W (110), bare, iodoethane adsorbed, A = 1.13 nm², P = 10 Pa; transition-state theory on optB88-vdW//r²SCAN+rVV10 (remark: not checked against measurements); log10(equilibrium coverage) of the molecularly adsorbed species at 250 °C, as a fraction of sites and with reactions neglected: -0.5
bare Ru(0001), tetrakis(ethylmethylamido)hafnium adsorbed on a full inhibitor layer of 3-hexyne (bound by hexyne → C6H9* + ½ H2; 3.2 per nm²), 1.57 nm² cell, gas at 10 Pa; transition-state theory on r²SCAN+rVV10 (remark: not checked against measurements; with estimated vibrations); log10(equilibrium coverage) of the molecularly adsorbed species at 250 °C, as a fraction of sites and with reactions neglected: -9.3
amorphous SiO2 with 4.1 OH per nm², methoxo(methyl)bis(methylcyclopentadienyl)hafnium adsorbed on a full inhibitor layer of butylphosphonic acid (bound by BuPO3H2 + OH* → PC4H10O3* + H2O; 3.4 per nm²), less one molecule per cell,, 1.45 nm² cell, gas at 10 Pa; transition-state theory on r²SCAN+rVV10 (remark: not checked against measurements; a better pose may have been missed; one patch of a glass that a learned potential made; the slab has a lower form; with estimated vibrations); log10(equilibrium coverage) of the molecularly adsorbed species at 250 °C, as a fraction of sites and with reactions neglected: -7.6
Cu (111), bare, tricarbonyl(trimethylenemethane)ruthenium adsorbed on a full inhibitor layer of hexafluoroacetylacetone (enol) (bound by Hhfac → C5HO2F6* + ½ H2; 2.7 per nm²), less one molecule per cell,, A = 1.48 nm², P = 10 Pa; transition-state theory on rev-vdW-DF2//r²SCAN+rVV10 (remark: not checked against measurements; the inhibitors move aside, over an unknown barrier; with estimated vibrations); log10(equilibrium coverage) of the molecularly adsorbed species at 250 °C, as a fraction of sites and with reactions neglected: -7.8
amorphous Si₃N₄ slab terminated by F (4.3 per nm²) and NH (4.3 per nm²), tetrakis(dimethylamido)hafnium adsorbed, A = 1.16 nm², P = 10 Pa; transition-state theory on r²SCAN+rVV10 (remark: not checked against measurements; one patch of a glass that a learned potential made; the slab has a lower form); log10(equilibrium coverage) of the molecularly adsorbed species at 250 °C, as a fraction of sites and with reactions neglected: -5.9
amorphous Al₂O₃ with 7.2×10¹⁴ OH/cm², HfCl4 adsorbed on a full inhibitor layer of (dimethylamino)trimethylsilane (bound by SiMe3(NMe2) + H* → SiC3H9* + C2H7N; 2.7 per nm²), less one molecule per cell,, A = 1.11 nm², P = 10 Pa; transition-state theory on rev-vdW-DF2//r²SCAN+rVV10 (remark: not checked against measurements; one patch of a glass that a learned potential made; the slab has a lower form; with estimated vibrations); log10(equilibrium coverage) of the molecularly adsorbed species at 250 °C, as a fraction of sites and with reactions neglected: -0.1
2×1-reconstructed Si(100) with both atoms of each dimer terminated by one H apiece, trimethoxy(propyl)silane adsorbed, A = 1.18 nm², P = 10 Pa; transition-state theory on r²SCAN+rVV10 (remark: not checked against measurements); log10(equilibrium coverage) of the molecularly adsorbed species at 250 °C, as a fraction of sites and with reactions neglected: -10.0
amorphous HfO₂ with 6.7×10¹⁴ OH/cm², (cyclopentadienyl)tris(dimethylamido)hafnium adsorbed on a full inhibitor layer of butanethiol (bound by BuSH + OH* → C4H9S* + H2O; 3.3 per nm²), less one molecule per cell,, A = 1.19 nm², P = 10 Pa; transition-state theory on ωB97M-V//r²SCAN+rVV10 (remark: not checked against measurements; one patch of a glass that a learned potential made; with estimated vibrations); log10(equilibrium coverage) of the molecularly adsorbed species at 250 °C, as a fraction of sites and with reactions neglected: -7.4
clean TiN(100), MoOCl4 adsorbed on a full inhibitor layer of acetic acid (bound by AcOH → C2H3O2* + ½ H2; 5.6 per nm²), A = 1.78 nm², P = 10 Pa; transition-state theory on rev-vdW-DF2//r²SCAN+rVV10 (remark: not checked against measurements; each molecule is taken to wait as the bound ion; the adsorbed precursor is ionized, so this holds only at about one per cell; with estimated vibrations); log10(equilibrium coverage) of the molecularly adsorbed species at 400 °C, as a fraction of sites and with reactions neglected: -0.8
bare Mo(110), trimethylgallium adsorbed on a full inhibitor layer of aniline (bound by aniline → C6H6N* + ½ H2; 2.6 per nm²), less one molecule per cell,, 1.54 nm² cell, gas at 10 Pa; transition-state theory on optB88-vdW//r²SCAN+rVV10 (remark: not checked against measurements; with estimated vibrations); log10(equilibrium coverage) of the molecularly adsorbed species at 250 °C, as a fraction of sites and with reactions neglected: 0.0